Simulation summary

[BEEF-vdW] AuAsS2 (Pm): lowest zone-center optical phonon frequency (negative if imaginary) = 69.40 1/cm
[HISS] Sn2Ge2Te7Se (P1) (remark: doubtful: it relaxed to a cell whose proportions differ from the given one's by over 8%): average volume per atom = 35.9 Å³ per atom
[DFT-LDA] CuZnAs (P63mc) (remark: without LO-TO splitting): maximum zone-center phonon frequency (no LO-TO splitting) = 247 1/cm
[r²SCAN] Ti4ZrCu (P4/mmm): mass density = 5.560 g cm⁻³, average nearest-neighbor distance ⟨dNN⟩ = 2.777 Å, lattice parameter along the a axis = 2.934 Å, unit cell dimension c = 12.01 Å, Ti-site bond distance averaged over the first neighbor shell = 2.901 Å
[QSGW] silicon diselenide (Ibam): theoretical min. direct gap = 4.372 eV
[r²SCAN+rVV10] ScTiCu4Al2 (P4/mmm): N(E) within ~0.2 eV of EF = 0.277 states/eV per atom
[GGA-PBEsol] Li2Ga2S2TeSe (C2): enthalpy of formation = -0.87 eV/atom
[r²SCAN] Sb4AlNAs4 (I-4): lattice parameter along the a axis = 8.281 Å, unit cell dimension c = 7.274 Å, mass density = 5.511 g cm⁻³, average nearest-neighbor distance ⟨dNN⟩ = 2.349 Å, shortest As–neighbor distance in the first coordination shell = 2.453 Å, longest As bond length in the first coordination shell = 2.685 Å
[GGA-PBEsol] RhSn2 (Fm-3m), -2% (001) biaxial strain: N(E) within ~0.2 eV of EF = 0.372 states/eV per atom, Fermi-surface average of vF = 8.377 10⁵ m/s, energy relative to the unstrained structure = 7.868 meV/atom, average in-plane stress (σxx + σyy)/2 (tensile > 0) = -3.116 GPa
[DFT-LDA] HfSe2IBr (C2): theoretical band gap Eg = 1.12 eV
[HSE] Hf2SnGeO8 (Cmm2): enthalpy of formation = -2.58 eV/atom
[G0W0+BSE] Au2BrI (P42cm): BSE refractive index at 589 nm = 2.683